Crystal; System; Theory; Interatomic distance of the newly created Si-As bond in the reaction product [Å]; Interatomic distance of the newly created H-As bond in the reaction product [Å]
clean InAs(001)-β2(2×4); reaction SiH4(g) → SiH3* + H* (dissociative adsorption) at the two atoms of one dimer (bare As and bare As), the dimer is a top one, 2.96 nm² cell; r2SCAN+rVV10; 2.34; 1.52